{"compound": "AgGaSn2", "space_group": "P4/mmm", "system": "Ge substituting for Sn, 5% Ge", "method": "r2SCAN meta-GGA", "lattice constant a [Å]": 3.256, "c lattice constant [Å]": 8.326, "avg. dopant–NN distance (12 neighbors) [Å]": 3.061, "volume change per atom [%]": -1.414}
{"compound": "TaMnB4", "space_group": "P6/mmm", "method": "TM", "DOS near EF (about ±0.4 eV) [states/eV per atom]": 0.296, "largest on-site spin moment [μB]": 2.424}
{"compound": "AsS2", "space_group": "P-3m1", "method": "vdW-DF3-opt1", "DOS near EF (about ±0.4 eV) [states/eV per atom]": 0.455}
{"compound": "IrRu3Cu2", "space_group": "No. 164", "method": "HSE06 hybrid DFT", "calculated VBM–CBM gap [eV]": 0.00}
{"compound": "(11-20)-oriented InAl3P2As2 surface", "space_group": "No. 160", "system": "4.0 Å thick film", "method": "HSE12+SOC", "ionisation energy [eV]": 6.35}
{"compound": "(001)-oriented SrHN surface", "space_group": "No. 63", "system": "10.8 Å thick film", "method": "mBEEF", "surface energy per unit area [J m-2]": 0.32}
{"compound": "(100)-oriented Ti4Nb4Rh surface", "space_group": "No. 139", "system": "9.6 Å thick film", "method": "SG4", "work function φ [eV]": 3.38}
{"compound": "NbIr4Al5", "space_group": "P4/mmm", "system": "(101) surface, 8.7 Å film", "method": "MS-B86bl", "DOS near EF (about ±0.2 eV) [states/eV per atom]": 0.407}
{"compound": "(100)-oriented LaPtAuAl5 surface", "space_group": "No. 44", "system": "8.3 Å thick film", "method": "DFT (PBEsol)", "remark": "doubtful", "DOS near EF (about ±0.2 eV) [states/eV per atom]": 0.430}
{"compound": "ordered W2.5Mo0.5Al", "space_group": "No. 115", "system": "Ge at the Al position (GeAl), 1 in every 8 substituted", "method": "BEEF-vdW", "DOS near EF (about ±0.4 eV) [states/eV per atom]": 0.434}
{"compound": "SrCa3Pd2Ni2As8", "space_group": "No. 8", "method": "DFT-LDA", "DOS near EF (about ±0.4 eV) [states/eV per atom]": 0.386}
{"compound": "tetragonal SrHfO3", "space_group": "No. 140", "system": "Pt at the Hf position (PtHf), 12.5% Pt doping", "method": "HSE06 hybrid DFT", "calculated largest gap near EF [eV]": 3.950, "calculated energy of the lowest unoccupied state relative to the highest occupied state [eV]": 3.950, "observed": "undoped SrHfO3 (cubic perovskite, Pm-3m): band gap 6.1 eV"}